- reaction Ru(CO)2* → Ru(CO)* + CO* on Ru/Si-terminated CsCl-type RuSi(110) precovered with 8.2 SiCl per nm², cell cross-section 0.97 nm^2: r2SCAN+rVV10//rev-vdW-DF2 (remark: the same calculation in rev-vdW-DF2 missed its lab check on clean surfaces' barriers; the layer has a lower arrangement that the search missed; the barrier may be too high, as the path starts above the reactants' lowest state; the surface itself rearranges; the layer rearranges into a higher form than its reference, and a lower one may exist; the search may have missed a lower arrangement of the layer; the layer is metastable; no saddle was found on the path) E_top − E_top(clean surface) for the proposed reaction path, both vs. gas phase 0.75 eV
- dissociation of adsorbed SiCl4 into adsorbed SiCl3 and Cl on the F-covered, Si-terminated Mo3Si(110) surface (14.8 F nm⁻²), cell cross-section 1.35 nm^2: r2SCAN+rVV10//rev-vdW-DF2 (remark: the same calculation in rev-vdW-DF2 missed its lab check on clean surfaces' barriers; the layer has a lower arrangement that the search missed; the barrier may be too high, as the path starts above the reactants' lowest state; the surface itself rearranges; the layer rearranges into a higher form than its reference, and a lower one may exist; may include a further rebuilding of the surface; no saddle was found on the path; the clean surface's value is doubtful) E_top − E_top(clean surface) for the proposed reaction path, both vs. gas phase 1.80 eV
- RhF6* → RhF5* + F* (MnP-type RhSi(011), b < a < c, Si-terminated, precovered with 12.6 Si nm⁻²), cell cross-section 1.58 nm^2: r2SCAN+rVV10//rev-vdW-DF2 (remark: the same calculation in rev-vdW-DF2 missed its lab check on clean surfaces' barriers; the surface itself rearranges; the layer rearranges into a higher form than its reference, and a lower one may exist; the search may have missed a lower arrangement of the layer; no saddle was found on the path; the clean surface's value is doubtful; further bonds break past the saddle) E_top − E_top(clean surface) for the proposed reaction path, both vs. gas phase -1.82 eV
- reaction AlH3(N(CH3)3)* → AlH2(N(CH3)3)* + H* on Al-terminated γ-TiAl(110) precovered with 6.6 I per nm², cell cross-section 1.37 nm^2: r2SCAN+rVV10//rev-vdW-DF2 (remark: the same calculation in rev-vdW-DF2 missed its lab check on clean surfaces' barriers; the surface itself rearranges; the layer rearranges into a higher form than its reference, and a lower one may exist; may include a further rebuilding of the surface; no saddle was found on the path; the slab's lower magnetic state isn't used; it binds differently on the clean surface) E_top − E_top(clean surface) for the proposed reaction path, both vs. gas phase 0.65 eV